First-principles data

## free-standing HfO2 slab (parent phase: polar orthorhombic Pca21, orientation: (110), cation layers: 8), c as the polar axis, uptake of 3 H2O per surface in a 36 Å² cell
r²SCAN+rVV10 results
remark: not checked against measurements
mean bond distance from surface OH to its 3 neighbouring cations: 2.26 angstrom
avg. OH Bader charge (at the surface, bound to 3 cations): -0.68 e
average M–H2O bond length for surface H2O coordinated to 1 cation: 2.22 angstrom
average Bader charge on surface H2O species coordinated to 1 metal atom: -0.01 e

## slab model of the monoclinic ZrO2 (011) surface (P21/c, free-standing, 8 cation layers), adsorbate density 5 H2O/38 Å² on each face
r²SCAN+rVV10 results
remark: not checked against measurements
mean bond distance from surface OH to its 3 neighbouring cations: 2.27 angstrom
avg. OH Bader charge (at the surface, bound to 3 cations): -0.71 e
⟨q_Bader⟩ of surface H2O not bound to cations: -0.01 e
average M–H2O bond length for surface H2O coordinated to 1 cation: 2.26 angstrom
average Bader charge on surface H2O species coordinated to 1 metal atom: -0.01 e